Crystal  Space group  Functional  Result
rubidium germanium chloride  P21/m  r²SCAN+rVV10  mean Bader basin volume (Rb) 27.2 Å³; mean Bader basin volume (Ge) 21.3 Å³; mean Bader basin volume (Cl) 32.9 Å³
Cr(C3H6O)2(SCN)2  P-1  r²SCAN+rVV10  mean Bader basin volume (N) 17.6 Å³; mean Bader basin volume (H) 6.3 Å³; mean Bader basin volume (Cr) 10.5 Å³; mean Bader basin volume (C) 9.7 Å³; mean Bader basin volume (O) 16.4 Å³; mean Bader basin volume (S) 30.0 Å³
Ba4Br2PbTe  P2/m  r²SCAN+rVV10  wavelength (dip in reflectance) 440 nm; reflectance (dip in reflectance) 19 %
Cl3La6NiRu2  C2/m  r²SCAN+rVV10  permittivity at 633 nm (ε1) 7.8; permittivity at 633 nm (ε2) 11
InPd12Sc3  P4/mmm  r2SCAN meta-GGA  volume 15.8 Å³/atom
OOsPPr  P4/nmm  r2SCAN meta-GGA  interband ε2 (3 eV) 8.6; interband ε2 (5 eV) 4.1
AsBa2MgP  Cmc21  r²SCAN+rVV10  energy above hull 9 meV/atom; cohesive energy 3.81 eV/atom; density 4.32 g/cm³
CdO  P42/mnm  r2SCAN meta-GGA  electrons per atom (filled shells, Cd 4d) 9.9; band centre from the valence band top (filled shells, Cd 4d) -6.57 eV; electrons per atom (filled shells, O 2p) 5.3; band centre from the valence band top (filled shells, O 2p) -2.02 eV
Al2CuZr2  C2/m  r2SCAN meta-GGA  interband ε2 (3 eV) 10; interband ε2 (5 eV) 9.8
AlRhV6  Pm-3  r2SCAN meta-GGA  colour CIELAB (L*) 85; colour CIELAB (a*) -1; colour CIELAB (b*) 4; colour CIELAB (C*) 4
HfNiRhSn  F-43m  r2SCAN meta-GGA  electrons per atom (filled shells, Hf 5d) 3.0; band centre from the Fermi level (filled shells, Hf 5d) -3.23 eV; electrons per atom (filled shells, Ni 3d) 8.9; band centre from the Fermi level (filled shells, Ni 3d) -2.01 eV; electrons per atom (filled shells, Rh 4d) 8.4; band centre from the Fermi level (filled shells, Rh 4d) -3.10 eV
BaCa3  Pmmm  r2SCAN meta-GGA  electrons per atom (filled shells, Ba 5p) 6.0; band centre from the Fermi level (filled shells, Ba 5p) -14.49 eV
Ge3Rh4Sb  Pm  r2SCAN meta-GGA  states at the Fermi level per eV per atom of its element (Rh 4d) 0.33; states at the Fermi level per eV per atom of its element (Ge 4s) 0.032; states at the Fermi level per eV per atom of its element (Ge 4p) 0.22; states at the Fermi level per eV per atom of its element (Sb 5s) 0.027; states at the Fermi level per eV per atom of its element (Sb 5p) 0.23
MnNi2O6Rh  R3  r²SCAN+U  mean Bader charge (Ni) 1.37 e; mean Bader charge (Mn) 1.96 e; mean Bader charge (Rh) 1.59 e; mean Bader charge (O) -1.05 e
MAX-phase CGaV2  -  r2SCAN meta-GGA  permittivity at 633 nm (ε1) 11; permittivity at 633 nm (ε2) 18
B2FeMn  Pmn21  r2SCAN meta-GGA  mean Bader charge (Mn) 0.73 e; mean Bader charge (Fe) 0.53 e; mean Bader charge (B) -0.63 e
C15H12N2OS  P-1  r²SCAN+rVV10  electrons per atom (filled shells, C 2p) 2.7; band centre from the valence band top (filled shells, C 2p) -5.36 eV; electrons per atom (filled shells, H 1s) 0.7; band centre from the valence band top (filled shells, H 1s) -6.23 eV; electrons per atom (filled shells, O 2p) 4.6; band centre from the valence band top (filled shells, O 2p) -5.38 eV
Au2Bi4Sr  Cmmm  r²SCAN+rVV10  elastic constant (C44) 6.2 GPa; elastic constant (C55) 35.1 GPa; elastic constant (C66) 8.3 GPa
Bi3S6Sc  P21/m  r²SCAN+rVV10  elastic constant (C11) 60.5 GPa; elastic constant (C12) 23.7 GPa; elastic constant (C13) 36.6 GPa; elastic constant (C22) 97.7 GPa; elastic constant (C23) 32.1 GPa; elastic constant (C33) 81.8 GPa
AsGeIr  P21/c  r2SCAN meta-GGA  elastic constant (C44) 146 GPa; elastic constant (C55) 138 GPa; elastic constant (C66) 66.0 GPa; elastic constant (C15) 0.7 GPa; elastic constant (C25) 0.0 GPa; elastic constant (C35) 0.2 GPa
AcCeLi2Se4  P2/m  r²SCAN+rVV10  distance to the next valence band of its spin 1.24 eV; distance to the valence top of the other spin 1.25 eV
MnRu5Sc6  Immm  r2SCAN meta-GGA  states at the Fermi level 0.61 per eV per atom
BBr3Na  P21/c  r²SCAN+rVV10  hole mass (along b) 2.6 m_e; hole mass (at 21° from the normal to the bc plane) 3.1 m_e; hole mass (along [10−1]) 6.5 m_e
Pd5ScZr4  P4/mmm  r2SCAN meta-GGA  permittivity at 633 nm (ε1) -9.5; permittivity at 633 nm (ε2) 7.3